Calculated properties

In2PAs [Cm], biaxially strained by +1.6% in the (001) plane, cell otherwise fixed | GFN1-xTB (tight binding) | strain energy 5.783 meV/atom | mean in-plane stress σ∥ (positive = tensile) 2.046 GPa
MnFe2 [P-3m1], ε_biax = +0.75% in the (0001) plane | MEAM (force field) | strain energy 1.215 meV/atom | mean in-plane stress σ∥ (positive = tensile) 2.157 GPa
SnPbO3 [Amm2], ε_biax = -2.4% in the (001) plane | LDA (remark: doubtful) | strain energy 15.45 meV/atom
GeS [R3m], -0.75% biaxial strain in the (0001) plane | r2SCAN (remark: doubtful: it relaxed to a cell whose proportions differ from the given one's by over 8%) | strain energy 0.267 meV/atom | mean in-plane stress σ∥ (positive = tensile) -0.267 GPa
delafossite LaCuO2, ε_biax = +0.75% in the (0001) plane | MACE-MPA-0 (machine-learned potential) | strain energy 1.049 meV/atom | mean in-plane stress σ∥ (positive = tensile) 1.225 GPa
InAlN2 [P3m1], uniaxially strained by +2% along [0001] | WC | strain energy 4.425 meV/atom | stress along the uniaxial loading direction (positive for tension) 5.706 GPa
Co4GeSi3 [R3], uniaxially strained by +1.5% along [0001] | LDA | strain energy 2.234 meV/atom | stress along the uniaxial loading direction (positive for tension) 4.450 GPa
ZnSnO2 [Pm], +1.5% biaxial strain in the (001) plane | SevenNet-0 (machine-learned potential) | strain energy 1.407 meV/atom | mean in-plane stress σ∥ (positive = tensile) 0.945 GPa
GeSi2O6 [C222], uniaxially strained by -1% along [001] | PBE | strain energy 0.364 meV/atom | stress along the uniaxial loading direction (positive for tension) -0.732 GPa
MgZn7O8 [C2/m], ε_biax = -0.5% in the (001) plane | PBEsol | strain energy 0.480 meV/atom | mean in-plane stress σ∥ (positive = tensile) -1.394 GPa
InGa2N3 [I-4m2], +2% uniaxial strain along [001] | PET-OMat-S (machine-learned potential) | strain energy 2.347 meV/atom | stress along the uniaxial loading direction (positive for tension) 2.918 GPa
zinc-blende gallium monoarsenide [F-43m], ε_biax = +1% in the (110) plane | PBEsol | strain energy 1.938 meV/atom | mean in-plane stress σ∥ (positive = tensile) 1.477 GPa
scheelite-type zirconium orthogermanate, uniaxially strained by +2.25% along [001] | PBEsol | strain energy 3.735 meV/atom | stress along the uniaxial loading direction (positive for tension) 5.323 GPa
TaNbC [P3m1], ε_biax = +4.5% in the (10-10) plane | r2SCAN | strain energy 74.24 meV/atom | mean in-plane stress σ∥ (positive = tensile) 17.89 GPa
Mg2SSe [P-4m2], -1.6% uniaxial strain along [001] | PBE+D3(BJ) | strain energy 0.459 meV/atom | stress along the uniaxial loading direction (positive for tension) -0.345 GPa
PbSnCl4, nanosheet, εxx = +4%, other strain components zero, x ∥ shortest lattice vector | PBEsol | strain energy 3.235 meV/atom | uniaxial membrane stress (negative in compression) 0.678 N/m
moschelite (dimercury diiodide), uniaxially strained by -0.75% along [100] | LDA | strain energy 0.024 meV/atom | stress along the uniaxial loading direction (positive for tension) -0.046 GPa
CuPt-ordered InGaSb2 [R3m], biaxially strained by +2% in the (0001) plane, cell otherwise fixed | LDA | strain energy 8.712 meV/atom | mean in-plane stress σ∥ (positive = tensile) 2.148 GPa
Hf4ZrCN4 [R3m], ε_biax = -1% in the (0001) plane | PET-MAD-S 1.6 (machine-learned potential) | strain energy 2.940 meV/atom | mean in-plane stress σ∥ (positive = tensile) -3.992 GPa
K4Li2AsP [Amm2], biaxially strained by +3% in the (001) plane, cell otherwise fixed | optB88-vdW | strain energy 6.967 meV/atom | mean in-plane stress σ∥ (positive = tensile) 1.171 GPa
GaAlAs2 [P-4m2], ε_biax = -1.5% in the (001) plane | PET-OMAD-S (machine-learned potential) | strain energy 3.209 meV/atom | mean in-plane stress σ∥ (positive = tensile) -1.527 GPa
Tc2Al [I4/mmm], -2.25% [001] uniaxial strain, lateral dimensions fixed | PET-OMAD-S (machine-learned potential) | strain energy 5.901 meV/atom | stress along the uniaxial loading direction (positive for tension) -6.336 GPa
Sb2S3 (diantimony trisulfide) [C2/m], ε_biax = -3% in the (001) plane | PBE+D3(BJ) | strain energy 10.26 meV/atom | mean in-plane stress σ∥ (positive = tensile) -2.312 GPa
Li2PdH4 [I4/mmm], +1.5% biaxial strain in the (001) plane | PBEsol | strain energy 0.895 meV/atom | mean in-plane stress σ∥ (positive = tensile) 1.350 GPa